First-principles data

Ru (P6$_3$/mmc), (0001) cleavage through a layer of substitutional Cu on Ru sites, 5.26 Cu per nm² or 1 per 3 primitive cells of the plane, neutral cell, cut between atomic planes 2.13 Å apart | PBEsol on rescaled r2SCAN geometries (remark: the same calculation in r2SCAN missed its lab check) | change in relaxed ideal work of fracture per Cu atom (energy at the new surface minus that in the bulk, negative if embrittling): -0.91 eV | relative change in relaxed cleavage energy compared with the pristine crystal: -12.6 %